Calculated properties

[r²SCAN+rVV10] Si(100)-p(2×2) + 6.8 Br/nm², adsorbed on the bare buckled-dimer surface, surface area of 1.18 nm² per cell (remark: this method missed its lab check on level shifts): valence band edge of the slab, referenced to the vacuum level = -5.92 eV, slab E_C relative to the vacuum level = -4.66 eV
[r²SCAN+rVV10] tetragonal P42/nmc phase of ZrO2 with 6.25% Ce on cation sites, the dopants filling neighbouring cation planes one after another, planes normal to the polar phase's c axis, unstrained Zr30Ce2O64 supercell (remark: not checked against measurements): average high-frequency dielectric constant ε_∞ = 5.23